First-principles data

HSE06-D3(BJ)//r2SCAN+rVV10 predicts that the etch step (*Si)3Si• + CH3F(g) → (*Si)3SiF + CH3(g) (the dangling bond taking F from CH3F) on H/Si(111) at a coverage of one H on every top-layer Si atom (simulation cell of 1.15 nm²) (remark: its k-points omit Γ, so the gap may be too wide) has a lowest unoccupied orbital energy ε_LUMO of the slab relative to E_vac (post-step, any volatile product removed) of -3.66 eV. HSE06-D3(BJ)//r2SCAN+rVV10 predicts that the etch step (*O)3SiH + H2O(g) → (*O)3Si(OH) + H2(g) (H2O replacing H) on α-cristobalite SiO2(101) slab terminated by 4.9 single Si–OH groups per nm² of surface (simulation cell of 1.63 nm²) has a lowest unoccupied orbital energy ε_LUMO of the slab relative to E_vac (post-step, any volatile product removed) of -1.44 eV.